[r2SCAN+D3(BJ)] Sc2N (P63mc), (11-20) surface, 8.0 Å film (remark: doubtful: the cells may differ in a second way, such as a distortion that only some of them made, so their differences needn't come from the stated change): E_surf = 1.99 J m-2